{"compound": "Na2ScO6I", "space_group": "R-3, No. 148", "system": "(11-20) face, 8.2 Å thick film", "method": "r2SCAN meta-GGA", "electron affinity [eV]": 5.31}
{"compound": "LaHI2", "system": "atomically thin sheet", "method": "HSEsol", "electron affinity [eV]": 2.91}
{"compound": "UBi2O6", "space_group": "P-3m1, No. 164", "system": "(10-10) face, 10.0 Å thick film", "method": "HISS", "electron affinity [eV]": 3.74}
{"compound": "MgZrN2", "space_group": "I41/amd", "system": "(110) surface, 4.7 Å film", "method": "mTASK", "electron affinity [eV]": 1.69}
{"compound": "HfGeO4", "space_group": "P4/nbm, No. 125", "system": "(100) face, 7.6 Å thick film", "method": "r2SCAN meta-GGA", "electron affinity [eV]": 3.67}
{"compound": "Te2Se", "space_group": "R3m, No. 160", "system": "atomically thin sheet, 2-layer-thick film", "method": "DFT-LDA", "remark": "doubtful", "electron affinity [eV]": 5.42}
{"compound": "AgSbS2", "space_group": "Pnma, No. 62", "system": "(100) face, 6.2 Å thick film", "method": "optPBE-vdW", "electron affinity [eV]": 5.26}
{"compound": "KNaPdSe2", "space_group": "Cmc21, No. 36", "system": "(110) face, 3.6 Å thick film", "method": "GGA-PBEsol", "electron affinity [eV]": 2.59}